Computed values

| Formula | Case | Functional | Remark | Result |
|---|---|---|---|---|
| monoclinic hafnium(IV) oxide | barium incorporated on the hafnium sublattice (BaHf), spin-polarized, total moment 0 μB at charge state 0 and 1 μB at charge state -1 | HISS | a lower electronic state was found; one charge is never the lowest (negative U); the carrier changes its orbital on the way; from an extrapolated curve; such barriers missed their lab check, and real ones can be far lower | classical electron-capture energy barrier from the crossing of the configuration-coordinate curves, initial charge 0 0.00 eV |
| β-trisilicon tetranitride | hydrogen interstitial complexed with phosphorus incorporated on the silicon sublattice (H_i–P_Si), spin magnetic moments of 0 and 1 μB in charge states +2 and +1, respectively, metastable in charge state +2 | DD-r2SCAN | a lower electronic state was found; it has rearranged away from the named sites; one charge is never the lowest (negative U); the pair isn't bound at some charges; one vibration describes it poorly; such barriers missed their lab check, and real ones can be far lower | classical barrier for hole capture at charge state +1 (configuration-coordinate diagram) 0.19 eV |